First-principles data

When rubidium lead trichloride (RbPbCl3) (space group #8) is calculated with r²SCAN+rVV10, the volume is 33.0 Å³/atom.
When TaAgSb2S6 (space group #2) is calculated with r²SCAN+rVV10, the volume is 23.5 Å³/atom.
When Ti4YN5 (space group #166) is calculated with r²SCAN, the volume is 10.4 Å³/atom.
When Hf2SiN4 (space group #70) is calculated with r²SCAN, the volume is 11.7 Å³/atom.
We ran rev-vdW-DF2 on hafnium ditelluride (HfTe2) (space group #166) and found that its volume is 31.0 Å³/atom.
When RuBiF7 (space group #12) is calculated with r²SCAN+rVV10, the volume is 12.9 Å³/atom.
When RhCoS3 (space group #148) is calculated with r²SCAN, the volume is 15.2 Å³/atom.
When PtGeO3 (space group #2) is calculated with r²SCAN, the volume is 10.5 Å³/atom.